First-principles data

1. Zn3Rh6NbHf2 in Immm, -0.75% uniaxial strain along [010]: MACE-MPA-0 (machine-learned potential) cell volume per atom 15 Å^3/atom
2. Ta3Mo in P4/mmm: r2SCAN cell volume per atom 17 Å^3/atom
3. MnVSe2 in P-4m2: vdW-DF-C09 mean density of states in a window of roughly ±0.4 eV centred on EF 0.456 states/eV per atom, largest single-site spin moment (m_max) 2.108 μB
4. CoSi in Pnma, +1% uniaxial strain along [010]: PBEsol calculated band gap 0.0 eV
5. SnRbH2 in C2: r2SCAN ε(0) 6
6. InLu3C6N12 in R3: HSE06 incompressibility 84 GPa
7. AgNiY2 in Amm2, on the lattice of Y2PtAg: r2SCAN frequency of the lowest Γ-point optical mode (negative values denote imaginary frequencies) 89.24 cm^-1
8. InAgCl4 in I-4, at 6 GPa: PBEsol ε(0) 7
9. TaGaO4 in Cmmm, +3% uniaxial strain along [010], other dimensions held: vdW-DF2 total energy per atom referenced to zero strain 6.199 meV/atom, σ_uniaxial (tensile > 0) 5.486 GPa
10. Sn5Ge4Si3 in P3m1: r2SCAN heat of formation 0.1 eV atom⁻¹
11. Mg3HgSe4 in P-43m: HSE06 calculated band gap 2.3 eV
12. NiPdGe2Si2 in R-3m: PBEsol (remark: without LO-TO splitting) highest Γ-point phonon frequency 282 cm^-1